We ran the study of adsorption in HSE06 (starting from r²SCAN's structures) on the Sr5Ga6O14 (101) surface [P2_1/c] and found that its HSE06 ΔE_ads(F) is 1.17 eV.

When the Sr2Zr3O8 (100) surface [C2/m] is calculated with the study of adsorption in HSE06 (starting from r²SCAN's structures), the HSE06 ΔE_ads(F) is 1.88 eV.